| Compound | Space group | System | Method | Energy above rivals once emptied of H [meV per atom] |
|---|---|---|---|---|
| La2Al3GeH2 | No. 1 | element: H | r2SCAN | 0.0 |